Simulation summary

* Ge2SiN4 in Cc, no. 9, Ga(Ge) center (site 1 of 2), 1/8 substitution: DFT (PBEsol) net spin moment of the cell 0.999 μB, largest spin moment on one atom 0.090 μB
* GeSi11 in Pmm2, neutral Si vacancy (site 6 of 7), 24-atom cell: r2SCAN meta-GGA mean outward shift of the defect site's first shell of neighbours -0.091 Å, largest shift of a host atom 0.216 Å